Task: estimate the DFT (PBEsol) result for K2AgInCl6 in Fm-3m.
Answer: signed birefringence (n$_{ε}$ − n$_{ω}$) 0.000

Q: What does DFT (r2SCAN) give for ordered CuBr$_{0.25}$Cl$_{0.75}$ in P$\bar{4}$3m, #215?
A: The signed birefringence (n$_{ε}$ − n$_{ω}$) is 0.000.

Task: estimate the DFT (LDA) result for ordered AlAs$_{0.25}$P$_{0.75}$ in P$\bar{4}$3m, #215.
Answer: signed birefringence (n$_{ε}$ − n$_{ω}$) 0.000

Task: estimate the DFT (PBEsol) result for ordered Zn$_{0.75}$Cd$_{0.25}$Te in P$\bar{4}$3m, #215.
Answer: signed birefringence (n$_{ε}$ − n$_{ω}$) 0.000